r²SCAN-D4/SMD//B3LYP-D4 gives the aqueous cleavage of the Si-Si bond of Si(OH)-Si across the dimer of a nine-atom cage cut from Si(100) and capped with H (a cluster model of silicon) by HF (3 extra explicit H2O, [etchant] = 1 M, associative pathway) (remark: this method missed its lab check) a Gibbs free energy barrier at 25 °C (largest rise from the reactants or any preceding minimum) of 59.0 kJ/mol and a lg(k/s⁻¹) per bond from Eyring theory at 25 °C and c(etchant) = 1 mol/L of 2.5. LC-ωPBE-D3(BJ)/SMD//B3LYP-D4 gives the cleavage of the Si-N bond in Si(OH)3-NH2 (a Si3N4 model cluster) by aqueous F⁻ (4 extra explicit H2O, [etchant] = 1 M, associative pathway) (remark: this method missed its lab check; ωB97M-V's Si-N barriers are far below those from measured etch rates) a Gibbs free energy barrier at 25 °C (largest rise from the reactants or any preceding minimum) of 47.4 kJ/mol and a lg(k/s⁻¹) per bond from Eyring theory at 25 °C and c(etchant) = 1 mol/L of 4.5. ωB97M-V/C-PCM//B3LYP-D4 predicts that the aqueous cleavage of the Si-N bond of Si(OH)2-NH in the ring Si(OH)2NH(SiH2NH) (a cluster model of silicon nitride) by water (helped by H3PO4) (3 further explicit waters, etchant at 1 mol/L, associative path) (remark: this method missed its lab check; ωB97M-V's Si-N barriers are far below those from measured etch rates) has a Gibbs free energy barrier at 25 °C (largest rise from the reactants or any preceding minimum) of 17.6 kJ/mol and a lg(k/s⁻¹) per bond from Eyring theory at 25 °C and c(etchant) = 1 mol/L of 9.7. PBE0-D3(BJ)/SMD//B3LYP-D4 predicts that the breaking of the Al-N bond in a cluster model of AlN, Al(OH)2(H2O)-NHAl(OH)2(H2O), on reaction with H2SO4 in the aqueous phase (3 additional explicit water molecules, 1 M preassociated etchant, incoming ligand binds to the metal first) (remark: this method missed its lab check; the metal has fewer neighbors than in many solids, so may react far more easily than its film; the metal may hold too few waters; ωB97M-V's barriers on metals are below measured ones; forms with a further bridge, which can be much lower, were left out) has a Gibbs free energy barrier at 25 °C (largest rise from the reactants or any preceding minimum) of 79.8 kJ/mol and a log10 of the Eyring rate constant per bond (s⁻¹) at 25 °C and 1 M preassociated etchant of -1.2. r²SCAN-D4/SMD//B3LYP-D4 gives the aqueous cleavage of the Sn-O bond of Sn(OH)3-OSn(OH)3 (a cluster model of SnO2) by OH⁻ (6 further explicit waters, etchant at 1 mol/L, hydrolysis) (remark: this method missed its lab check; rough, as its top isn't a saddle; the metal has fewer neighbors than in many solids, so may react far more easily than its film; the metal may hold too few waters; ωB97M-V's barriers on metals are below measured ones; forms with a further bridge, which can be much lower, were left out) a Gibbs free energy barrier at 25 °C (largest rise from the reactants or any preceding minimum) of 36.1 kJ/mol and a lg(k/s⁻¹) per bond from Eyring theory at 25 °C and c(etchant) = 1 mol/L of 6.5. DLPNO-CCSD(T)/CBS//B3LYP-D4 plus ωB97M-V/SMD solvation gives Ga-As bond breaking by acid hydrolysis (H3O⁺, aqueous) in the Ga(OH)2(H2O)-AsH2 cluster model of GaAs (explicit solvation by 3 extra waters, 1 molar etchant, hydrolytic mechanism) (remark: this method missed its lab check; the metal has fewer neighbors than in many solids, so may react far more easily than its film; the metal may hold too few waters; ωB97M-V's barriers on metals are below measured ones) a Gibbs free energy barrier at 25 °C (largest rise from the reactants or any preceding minimum) of 78.7 kJ/mol and a lg(k/s⁻¹) per bond from Eyring theory at 25 °C and c(etchant) = 1 mol/L of -1.0. ωB97M-V/SMD//B3LYP-D4 predicts that the breaking of the Si-Sn bond in a cluster model of SiGeSn, SiH3-SnH3, on reaction with HF in the aqueous phase (3 extra explicit H2O, [etchant] = 1 M, associative pathway) (remark: this method missed its lab check; rough, as its top isn't a saddle) has a Gibbs free energy barrier at 25 °C (largest rise from the reactants or any preceding minimum) of 78.0 kJ/mol, a lg(k/s⁻¹) per bond from Eyring theory at 25 °C and c(etchant) = 1 mol/L of -0.9 and an Eyring log(k2/M⁻¹ s⁻¹) per bond at 25 °C and infinite dilution of -0.9. ωB97M-V/C-PCM//B3LYP-D4 gives Al–O bond cleavage in AlF2(H2O)-OAl(OH)2(H2O) (a cluster model of Al2O3) by HF together with H3O⁺ in aqueous solution (3 additional explicit water molecules, 1 M preassociated etchant, incoming ligand binds to the metal first) (remark: this method missed its lab check; the metal has fewer neighbors than in many solids, so may react far more easily than its film; the metal may hold too few waters; ωB97M-V's barriers on metals are below measured ones; forms with a further bridge, which can be much lower, were left out) a Gibbs free energy barrier at 25 °C (largest rise from the reactants or any preceding minimum) of 48.1 kJ/mol and a log10 of the Eyring rate constant per bond (s⁻¹) at 25 °C and 1 M preassociated etchant of 4.4.